the indium gallium aluminum nitride InGaAl2N4 (P-42m) was studied in r²SCAN+D3(BJ) (remark: without LO-TO splitting), where its highest phonon wavenumber at q = 0 (without LO–TO splitting) equals 699 1/cm.
TaNb3N4 (P-6m2) (+1.5% biaxial strain in the (10-10) plane, other dimensions held) was studied in rSCAN, where its DOS within ~0.2 eV of EF equals 0.177 states/eV per atom.
InGa3AlP5 (R3m) was studied in GFN1-xTB (tight binding) (remark: without LO-TO splitting), where its highest phonon wavenumber at q = 0 (without LO–TO splitting) equals 396 1/cm.
Within PET-OMat-S+D3(BJ) (machine-learned potential), the lutetium zinc sulfide Lu2ZnS4 (Fd-3m) (in the Lu2CdS4 lattice) is found to have an incompressibility of 51 GPa.